[r2SCAN] cubic intermetallic Li2RhAl [F-43m], at the r2SCAN equilibrium geometry: average carrier speed at the Fermi level = 8.83 ×10⁵ m/s
[PBEsol] tetragonal zirconium palladium antimonide Zr2PdSb3 [P-4m2], at the r2SCAN equilibrium geometry: average carrier speed at the Fermi level = 5.47 ×10⁵ m/s
[HSE06] Ni3Ti-type ZrPd3, at the r2SCAN equilibrium geometry: average carrier speed at the Fermi level = 6.84 ×10⁵ m/s
[r2SCAN] hexagonal yttrium ruthenium boride YRu3B2 [P6/mmm], at the r2SCAN equilibrium geometry: average carrier speed at the Fermi level = 4.59 ×10⁵ m/s
[r2SCAN] monoclinic intermetallic SrIn4 [C2/m], r2SCAN-optimized geometry with lattice parameters b < c < a: average carrier speed at the Fermi level = 7.77 ×10⁵ m/s
[r²SCAN + spin-orbit coupling] filled beta-Mn-type Mo3Pt2N, at the r2SCAN equilibrium geometry: average carrier speed at the Fermi level = 1.95 ×10⁵ m/s
[r2SCAN] Heusler LiNi2Sn, at the r2SCAN equilibrium geometry (remark: the lattice has imaginary phonons at 295 K in one or more functionals): average carrier speed at the Fermi level = 6.29 ×10⁵ m/s
[r²SCAN + spin-orbit coupling] orthorhombic strontium lead germanide Sr2PbGe2 [Cmmm], relaxed using the r2SCAN functional, a the shortest axis and b the longest: average carrier speed at the Fermi level = 7.49 ×10⁵ m/s
[r²SCAN + spin-orbit coupling] tetragonal intermetallic Ca5Au3 [I4/mcm], at the r2SCAN equilibrium geometry: average carrier speed at the Fermi level = 3.46 ×10⁵ m/s
[PBEsol] MgRuSn4 [I4/mcm], r2SCAN structure: average carrier speed at the Fermi level = 5.27 ×10⁵ m/s
[r2SCAN] Cr3Si-type Mo3Sn, at the r2SCAN equilibrium geometry: average carrier speed at the Fermi level = 5.79 ×10⁵ m/s
[r²SCAN + spin-orbit coupling] hexagonal intermetallic SrNi2Al9 [P6/mmm], at the r2SCAN equilibrium geometry: average carrier speed at the Fermi level = 6.84 ×10⁵ m/s